Simulation summary

According to rVV10, a sheet of PH4Br in P4/nmm (2 layers) has a cleavage energy E$_{cl}$ of 0.9 J/m^2.
At the BLYP level, a (001)-oriented monoclinic CsAuSe$_3$ surface in C2/c, #15 (3.5 Å slab) shows a conduction band minimum below the vacuum level of 2.4 eV.
At the SevenNet-l3i5 (machine-learned potential) level, Ca2AlTaO6 in P21/c shows an E$_f$ of -3.1 eV atom⁻¹.
According to r²SCAN, monoclinic AlInBi$_4$Se$_8$ in P2/m, #10 (remark: doubtful: it relaxed to a cell whose proportions differ from the given one's by over 8%) has an average volume per atom of 28 Å^3/atom.
At the r²SCAN level, an antimony-for-arsenic substitution in tilasite (CaMgAsO$_4$F) (1 out of 4) shows a calculated max. energy gap near E$_F$ of 4.404 eV and a calculated E$_{LUMO}$ − E$_{HOMO}$ of 4.404 eV.
According to HISS+SOC, a (101)-oriented tetragonal HfO$_2$ surface (11.7 Å slab) has a calculated direct band gap of 6.881 eV. In experiments on bulk HfO2 (phase not stated), the smallest direct gap is 5.9 eV.
According to SOGGA, monoclinic Ta$_2$Nb$_2$MoSe$_{10}$ in Cm, #8 has an electronic DOS in a window of about ±0.4 eV centered on the Fermi energy of 0.575 states/eV per atom.
According to HSE, monoclinic BaPbHgO$_2$Br$_2$ in Cm, #8 has an E$_f$ of -1.5 eV atom⁻¹.
At the r²SCAN level, a neutral Mg vacancy in Mg2PdZn5 in I4/mmm (32-atom cell, from the pure elements) shows a formation energy of 0.9 eV.
According to HSE, a (100)-oriented monoclinic Fe$_3$Pt$_4$Ni$_2$ surface in C2/m, #12 (3.9 Å slab) (remark: doubtful: it includes the strain energy of another functional's geometry) has a surface energy per unit area of 1.8 J/m^2.
At the r²SCAN level, tetragonal Cs$_4$SnPb$_3$Br$_{12}$ in I4/m, #87 shows a calculated energy gap of 1.8 eV.
According to r²SCAN, a (100)-oriented tetragonal LaRhSn$_3$ surface in I4mm, #107 (7.1 Å slab) has a surface energy per unit area of 0.8 J/m^2.
According to LDA, a (11$\bar{2}$0)-oriented rhombohedral RbBrF$_6$ surface in R$\bar{3}$m, #166 (3.9 Å slab) has an ionization potential (IP) of 8.3 eV.
At the GGA-PBEsol level, neutral manganese on the tin site in hexagonal Zr$_6$MnSn$_2$ in P$\bar{6}$2m, #189 (27-atom supercell) shows an electronic DOS in a window of about ±0.4 eV centered on the Fermi energy of 1.129 states/eV per atom, a spin polarization P close to the Fermi level of 1.19 %, a net spin magnetic moment per cell of 2.574 μ_B and a largest local spin magnetic moment μ$_{spin}$ of 3.159 μ_B.
According to optB88-vdW, a selenium-for-tellurium substitution in tetragonal Ga$_4$SnSb$_2$Te in I$\bar{4}$2m, #121 (1 out of 4) (remark: doubtful: it includes the strain energy of another functional's geometry) has a substitution energy E$_{sub}$ of -0.3 eV.
According to r²SCAN, Ge substituting for Al in LaGa2Al2 in I4/mmm (10% Ge) has an electronic DOS in a window of about ±0.4 eV centered on the Fermi energy of 0.411 states/eV per atom.
At the r2SCAN+D3(BJ) level, a sulfur-for-phosphorus substitution in hexagonal Nb$_4$InC$_2$P in P$\bar{6}$m2, #187 (1 out of 4) shows a substitution energy E$_{sub}$ of -0.3 eV.
At the HSE level, K2UF6 in P-62m (remark: doubtful) shows a calculated max. energy gap near E$_F$ of 3.490 eV.
According to HSE, rhombohedral Mg$_2$NiPdO$_6$ in R3, #146 (remark: doubtful) has a m$_e$* of 3.73 m_0.
At the HSE level, the (110) surface of Rb2TcBr2I4 in C2/m (12.3 Å film) shows an electronic DOS in a window of about ±0.2 eV centered on the Fermi energy of 0.417 states/eV per atom.
At the PET-OMAD-S (machine-learned potential) level, Al substituting for Zn in Ti5ZnGa2 in C2/m (1 in 4) shows a substitution energy E$_{sub}$ of -0.6 eV.
At the GGA-PBEsol level, the (001) surface of UPO4Cl in Cmcm (3.5 Å film) shows a magnetization M of 0.3 μB per atom.
At the PBEsol+D3(BJ) level, a neutral lead vacancy defect in tetragonal RbPb$_2$Br$_5$ in I4/mcm, #140 (32-atom supercell, elemental reference states) (remark: doubtful: it includes the strain energy of another functional's geometry) shows a formation energy of 4.0 eV.
At the r²SCAN level, a (100)-oriented orthorhombic Cs$_2$PdTe$_2$ surface in Immm, #71 (6.1 Å slab) shows a calculated energy gap of 0.0 eV.
At the r²SCAN level, monoclinic La$_8$As$_3$PSe$_4$ in C2, #5 shows a mass density of 6.043 g/cm3, an avg. NN distance r$_{NN}$ of 3.027 angstrom, a lattice parameter a of 8.682 angstrom, a unit-cell parameter b of 17.34 angstrom, a unit-cell parameter c of 7.517 angstrom and a cell angle beta (conventional cell) of 125.2 °.
According to r²SCAN, a (101)-oriented tetragonal Ba$_4$SnP surface in P4/mmm, #123 (18.2 Å slab) has an E$_{vac}$ − E$_F$ of 1.7 eV.
According to MACE-MPA-0 (machine-learned potential), a germanium-for-tantalum substitution in 2H-TaSe$_2$ (1 out of 8) (remark: doubtful: it includes the strain energy of another functional's geometry) has a substitution energy E$_{sub}$ of 3.0 eV.
According to HSE, neutral magnesium on the manganese site (site 1 of 2) in triclinic MgMn$_2$P$_2$O$_8$F$_2$ in P1, #1 (30-atom supercell) has an average nearest-neighbor outward relaxation at the defect site of 0.032 angstrom and a maximum host-atom displacement of 0.688 angstrom.
According to SevenNet-0 (machine-learned potential), Hf3Pd2In3 in P-62m has a polycrystalline shear modulus in the Voigt-Reuss-Hill approximation of 20.13 GPa, an aggregate Young's modulus Y (VRH) of 57.28 GPa, a C$_{11}$ of 149.8 GPa, a C$_{12}$ of 116.8 GPa, a C$_{13}$ of 108.7 GPa and a C$_{33}$ of 143.1 GPa.
According to rVV10, a neutral indium vacancy defect in triclinic InHS in P$\bar{1}$, #2 (24-atom supercell) has an average nearest-neighbor outward relaxation at the defect site of -0.767 angstrom and a maximum host-atom displacement of 1.357 angstrom.
According to BEEF-vdW, a (010)-oriented monoclinic YNbO$_4$ surface in P2/c, #13 (16.2 Å slab) has an ionization potential (IP) of 7.3 eV.
According to r2SCAN+rVV10, a (101)-oriented tetragonal FeAuZn surface in P4/nmm, #129 (11.3 Å slab) has a magnetization M of 0.9 μB per atom.